Computed values

LDA run on lanthanum-doped tetragonal Hf0.5Zr0.5O2 (P42/nmc), 6.25% of cation sites, with O vacancies on 1.56% (compensating) plus 1.56% (uncompensated) of O sites, stress-free, one quasi-random Hf15Zr15La2O62 cell (remark: not checked against measurements; the tetragonal cell is distorted, and is tetragonal only on average; the cell is held, and may deform if free) finished: ⟨ε_∞⟩ = 5.60
PBEsol run on tetragonal (P42/nmc) Hf0.5Zr0.5O2 with N on 6.25% of the anion sites and compensating vacancies on 3.12% of the O sites, stress-free, one quasi-random Hf16Zr16O58N4 cell (remark: not checked against measurements; the tetragonal cell is distorted, and is tetragonal only on average; the cell is held, and may deform if free) finished: ⟨ε_∞⟩ = 5.59
LDA run on HfO2 with the monoclinic P21/c structure and dual cation substitution by Y (12.5%) and Ta (12.5%), stress-free, one quasi-random Hf24Y4Ta4O64 cell (remark: not checked against measurements) finished: ⟨ε_∞⟩ = 5.05
PBEsol run on m-ZrO2 (space group P21/c) with substitutional Ga at 6.25% and Sc at 6.25% of cation sites plus charge-compensating vacancies at 3.12% of O sites, stress-free, one quasi-random Zr28Ga2Sc2O62 cell (remark: not checked against measurements) finished: ⟨ε_∞⟩ = 5.17
HSE06 run on O-deficient, Ca-doped monoclinic HfO2 (P21/c), 6.25% of cation sites holding Ca and 3.12% of O sites empty for charge neutrality, stress-free, one quasi-random Hf30Ca2O62 cell (remark: not checked against measurements) finished: ⟨ε_∞⟩ = 4.15
PBEsol run on O-deficient, Co-doped monoclinic ZrO2 (P21/c), 6.25% of cation sites holding Co and 3.12% of O sites empty for charge neutrality, stress-free, one quasi-random Zr30Co2O62 cell (remark: not checked against measurements) finished: ⟨ε_∞⟩ = 5.35
r2SCAN run on monoclinic (P21/c) HfO2 with Al on 3.12% of the cation sites and Nb on 3.12% of the cation sites, stress-free, one quasi-random Hf30AlNbO64 cell (remark: not checked against measurements) finished: ⟨ε_∞⟩ = 4.58
r2SCAN+rVV10 run on tetragonal (P42/nmc) Hf0.5Zr0.5O2 with Y on 6.25% of the cation sites and Ta on 6.25% of the cation sites, stress-free, one quasi-random Hf14Zr14Y2Ta2O64 cell (remark: not checked against measurements) finished: ⟨ε_∞⟩ = 4.91